PW91 predicts that ScCoO3 perovskite (at 3 GPa) (remark: doubtful: it includes the strain energy of another functional's geometry) has an enthalpy relative to the P4mm structure of -417.6 meV/atom.